| Compound | System | Functional | Nearest Al neighbour distance from the Ru solute [angstrom] | Nearest Sc neighbour distance from the Ru solute [angstrom] | Bader charge of the Ru solute [e] | Volume of the Voronoi polyhedron around the Ru solute [Å^3] |
|---|---|---|---|---|---|---|
| Ru on an Al site at the Σ3 (112)[1-10] symmetric tilt grain boundary of L1_2-ordered Al3Sc | most stable site, one solute atom per 1.64 nm² | r2SCAN | 2.56 | 2.73 | -3.25 | 14.9 |